Calculated properties

- BaMgO2 (P3121): r²SCAN mass per unit volume 4.74 g cm⁻³, energy relative to the most stable decomposition products 55 meV per atom, cohesive energy 5.17 eV atom⁻¹
- cadmium(II) chloride (CdCl$_{2}$) (#136): r²SCAN+rVV10 net magnetic moment μ 0.0 μB/atom
- AcAl$_{3}$ (#194): r²SCAN shear modulus 38 GPa, E-modulus 95 GPa
- LiY$_{7}$Cu$_{16}$O$_{32}$ (#1): HSE06 computed bandgap 1.6 eV